Calculations on a freestanding (110) thin film (t = 2.24 nm) of tungsten (W) in #229 (10-monolayer film, J ∥ [001], 300 K) with PBEsol + non-self-consistent spin-orbit coupling on rescaled r2SCAN geometries (remark: not checked against measurements) yield a ballistic conductance divided by width (Gb/W) of 28.2 G₀/nm, a Sharvin conductance per unit area of 0.978 ×10¹⁵ S/m², a conductance per unit cross section relative to bulk in the ballistic limit of 1.10 and a fraction of bulk conductivity at the same constant scattering time of 0.949.
Calculations on the aqueous cleavage of the Si-C bond of Si(OH)3-CH2Cl (a cluster model of a low-k film, as made or after a plasma) by HF (3 further explicit waters, etchant at 1 mol/L, associative path) with LC-ωPBE-D3(BJ)/SMD//B3LYP-D4 (remark: this method missed its lab check) yield a Δ‡G at 25 °C (greatest increase from the reactants or any preceding local minimum) of 161.9 kJ/mol and a common logarithm of the transition-state theory (TST) rate per bond per second in 1 molar etchant at 25 °C of -15.6.
With HSE06-D3//r2SCAN+rVV10, we obtain for EtSH adsorbed on bare β-Si3N4(0001) (coverage 0.67 per nm², reacted: split into C2H5S (on N and Si) and H (on Si), 1 S-H bond opened) (remark: not checked against measurements; the surface is metastable, as it has a lower form; other products may be lower) an energy of reactive adsorption from the gas phase, negative for exothermic adsorption of -3.54 eV.
With r2SCAN with spin–orbit coupling, we obtain for NiAs-type PtPb (remark: not checked against measurements) a squared Drude plasma frequency (ħω_p)² along a of 48.5 eV² and a squared Drude plasma frequency (ħω_p)² along c of 23.5 eV².
Calculations on an Al atom (in C2H6Al; bonded to 2 C, and to 2 F of the surface) of reacted AlMe2Cl (split into C2H6Al (on Al and F) and Cl (on Al)) on AlN(0001), with three F for every four top Al atoms (coverage 1.00 per nm²) with PBEsol ΔSCF on r2SCAN+rVV10 geometries (remark: its lab check passed, but had no case like this; the slab has an unscreened polarization field; the slab's own field lowers the top's lines by roughly 0.55 eV against the substrate's; its calibration, in a metal, may not carry over; other products may be lower) yield a binding energy Eb of the aluminum 2p3/2 level with respect to the vacuum level of the surface without adsorbates (calibrated to one measured line) of 81.30 eV.
Calculations on an O atom (bonded to 2 In and 2 Ga; 2.99 Å from the defect) at an O vacancy holding two H (charge +2; as one H on metal and a hydroxyl; the missing O was bonded to 3 In and 1 Zn; nearest metals In at 2.0 Å, In at 2.3 Å, In at 2.4 Å, Zn at 2.4 Å and Zn at 3.0 Å) in InGaZnO4 (amorphous) with r2SCAN meta-GGA (remark: not checked against measurements; a learned potential made the glass; without the cell's charged background, about 0.2 eV higher per unit of positive charge; with the core hole its sign may differ) yield an initial-state contribution to the O 1s binding energy shift from the average over O atoms in the defect-free film of 0.24 eV and a ΔEB(O 1s, initial state) with respect to the same site in the defect-free cell of 0.12 eV.
With DFT (PBEsol), we obtain for rock-salt MgO with 4 Be for Mg in 16 formula units (one quasi-random cell, (111) film clamped to the lattice of VN, space group P1, pseudocubic axes a ≤ b ≤ c) (remark: not checked against measurements; for one orientation of the dopants; includes local shifts around the defects) an average polar displacement of Mg along a of 0.028 angstrom, an average b-axis polar displacement of magnesium atoms of 0.040 angstrom, a c component of the average Mg polar displacement of 0.015 angstrom and a point-charge polarization with formal ionic charges of 35.4 μC/cm².
With ωB97X-D3(BJ), we obtain for the gas-phase ligand exchange TiF4 + BCl3 → TiClF3 + BCl2F a Ti-Cl bond length in the first product (bond formed by the reaction) of 2.17 angstrom, a Mayer bond order (MBO) of the newly formed Ti–Cl bond in the first product of 1.12, a Hirshfeld charge of Ti in the first product of 0.74 e, a B–F internuclear separation for the new bond in the second-listed product of 1.32 angstrom, a Mayer bond order between the newly bonded B and F atoms in the second product of 1.27 and a partial atomic charge of boron in the second product (Hirshfeld method) of 0.25 e.
Calculations on PH3 adsorbed on amorphous SiO2 with 4.1 OH per nm² (coverage 0.69 per nm², intact) with ωB97M-V//r2SCAN+rVV10 (remark: the same calculation in r2SCAN+rVV10 missed its lab check; one small patch, and a learned potential made the glass; the surface is metastable, as it has a lower form) yield a ΔE_ads (negative means binding) of -0.46 eV.
Calculations on alpha′-Ag3In in Pm-3m with r2SCAN + Boltzmann transport (remark: this method missed its lab check) yield a carrier mean free path of the electrons at 295 K, as the ρλ product over the electron-phonon resistivity of 16.1 nm and a λe (current-weighted, T = 295 K) of 17.1 nm.
With r2SCAN with spin–orbit coupling, we obtain for BaPtAs2 in #63 (relaxed using the r2SCAN functional, c the shortest axis and b the longest) an average Fermi velocity of 6.24 ×10⁵ m/s.
Calculations on an inhibitor layer of butyl(dimethylamino)dimethylsilane (bound by SiMe2(nBu)(NMe2) + H* → SiC6H15* + C2H7N) on a-Al2O3 (7.2 OH/nm²) (slab cell with a surface area of 1.11 nm²) with r2SCAN+rVV10 (remark: this method missed its lab check on layers' densities and losses; one patch of a glass that a learned potential made; the slab has a lower form) yield a ΔE_rxn per added molecule, 0 → 0.9 nm⁻² of -1.36 eV, a ΔE_rxn per added molecule, 0.9 → 1.8 nm⁻² of -1.31 eV, a ΔE_rxn per added molecule, 1.8 → 2.7 nm⁻² of -0.94 eV and a ΔE_rxn per added molecule, 2.7 → 3.6 nm⁻² of -0.20 eV.